First-principles data

| Formula | Space group | System | Theory | Remark | Result |
|---|---|---|---|---|---|
| cubic Sc2O3 | Ia-3 | N on O's site next to interstitial H, charge 0, C1 symmetry, atom: the defect's N, with 1 H and 4 Sc as neighbours | r²SCAN | - | maximum eigenvalue of the atom's 3×3 on-site Hessian block (all other atoms frozen) 47.3 eV/Å²; second-largest eigenvalue of the single-atom Hessian (all other atoms frozen) 16.9 eV/Å²; self-force constant along the softest principal axis with the rest of the lattice frozen 9.72 eV/Å² |
| pair of neutral Kr and La atoms in vacuum | - | lowest-energy electronic solution found, vs. two non-interacting atoms | scalar-relativistic Hartree-Fock | not checked against measurements | pair interaction energy at an interatomic distance of 0.35 Å 7947.3 eV; pair interaction energy at an interatomic distance of 0.4 Å 5437.2 eV; pair interaction energy at an interatomic distance of 0.45 Å 3868.1 eV; pair interaction energy at an interatomic distance of 0.5 Å 2857.4 eV; pair interaction energy at an interatomic distance of 0.6 Å 1661.4 eV; pair interaction energy at an interatomic distance of 0.7 Å 990.9 eV |
| amorphous SiO2 surface model (OH coverage = 4.1 nm⁻²) | - | band of the bend of OH bonded to Si (mixed with the Si-O stretch of OH bonded to Si; motion of the slab's own bonds; the higher in wavenumber of 2 such; 2 modes per cell) at the reacting site before the step O-H* + O-SiCl3* → (O)2SiCl2* + HCl (earlier: SiCl4 binds at O-H and loses Cl as HCl), in-plane cell area of 1.5 nm² | rev-vdW-DF2 | such values missed their lab check in r2SCAN+rVV10; one small patch, and a learned potential made the glass | mean harmonic wavenumber weighted by IR intensity 1021 1/cm |
| CH3CO adsorbed on Al-terminated RuAl(100) | - | - | RPBE//rev-vdW-DF2 | the same calculation in rev-vdW-DF2 missed its lab check | ΔE_form with CH4, H2O and H2 gases as the energy reference 2.10 eV |